Computed values

As measured, CoFe (ordered CsCl type, Pm-3m) has a saturation moment per atom of 2.5 μB (298 K, atomically ordered, approximate value). Within DFT-LDA, CoFe in Cmmm is found to have a net spin moment of 2.08 μB/atom.
cubic Al4ZnMgO8 in F-43m was studied in PBE+D4, where its electron effective mass m* equals 0.36 m_0.
tetragonal CdPbS2 in P4/mmm was studied in DFT (PBE), where its bulk modulus equals 58 GPa.
Within DFT-LDA, a two-dimensional crystal of Bi2Se3 is found to have an average two-dimensional elastic modulus E2D of 63.98 N/m.
Within BLYP, rhombohedral Ni3SeO6 in R3 (remark: not the ground state) is found to have a volume of 10.5 A^3/atom.
monoclinic VNb2TaO10 in Pm (under uniaxial strain of +2% in the [010] direction) was studied in DFT (PBEsol), where its volume equals 13.5 A^3/atom.
rhombohedral In5P2Sb3 in R3m was studied in PET-OMat-S (machine-learned potential), where its volume equals 32.4 A^3/atom.
Within DFT-LDA, nevskite (BiSe) (+1.5% biaxial (0001) strain at constant perpendicular cell length) is found to have an energy relative to the unstrained structure of 4.553 meV/atom and an average in-plane stress (tensile positive) of 1.729 GPa.
triclinic SnZrMg4Si2N8 in P1 was studied in DFT (PBEsol), where its volume equals 12.3 A^3/atom.
rhombohedral Al2AsSb in R3m (+1% (11-20) biaxial strain) was studied in DFT (PBE), where its volume equals 27.1 A^3/atom.
monoclinic In4PAsSb2 in Pm was studied in DFT (PBE), where its computed energy gap equals 0.00 eV.
Within MACE-MPA-0 (machine-learned potential), trigonal Ge3Si3N8 in P31c (+1% (0001) biaxial strain) is found to have a volume of 11.8 A^3/atom.